{"formula": "trigonal MnFe4Ga", "sg": "P3m1", "xc": "r2SCAN", "volume per atom [A^3/atom]": 12}
{"formula": "cubic TaO", "sg": "Pm-3m", "xc": "r2SCAN", "calculated energy gap [eV]": 0.0}